DFT results

a free-standing (10-10) film of 4 cation layers cut from hexagonal (P-3m1) La2O3, indexed on a 3.9 × 3.9 × 6.1 Å cell, 2×1 cell, with 2 H2O taken up on each face per 48 Å² cell by HSE06 on r²SCAN+rVV10 geometries (remark: not checked against measurements) → energy relative to bulk h-phase (P-3m1) and molecular H₂O at 0 K -24.6 meV per cation